Q: What does transition-state theory on rev-vdW-DF2//r²SCAN+rVV10 (no better than guessing on published processes) give for the initial uptake of (2,4-dimethylpentadienyl)(ethylcyclopentadienyl)ruthenium after the inhibitor ethanol (100 Pa; a full layer wherever it stays) on TiN(100) (bare) versus OH-terminated a-SiO2 at 4.1 per nm² (at 10 Pa precursor) (remark: this method missed its lab check on sticking probabilities; first steps on ideal surfaces, not a film's selectivity; one patch of a glass that a learned potential made; the limits are for a further step that takes 1 s or no time; the slab has a lower form; this approach missed its lab check on selectivity; uptake on SiO2 is rough; uptake on TiN(100) is rough)?
A: The lower limit of log10 of the uptake rate on TiN(100) over that on SiO2 at 150 °C is -79.3 and the upper end of the estimated range of log10 of the TiN(100)-to-SiO2 uptake rate ratio at 150 °C is -69.8.